DFT results

Sb2Al2NAs3 (P-4m2, #115); LAK; DOS near E_F (about ±0.2 eV) 0.421 states/eV per atom
La2Ni4PdSi3 (P-4m2, #115); PBEsol; DOS near E_F (about ±0.2 eV) 0.740 states/eV per atom
MoPd5 (Cmmm, #65); LDA; DOS near E_F (about ±0.2 eV) 0.899 states/eV per atom
Sc2Hf2CoIrCu2 (P-4m2); optPBE-vdW; DOS near E_F (about ±0.2 eV) 0.742 states/eV per atom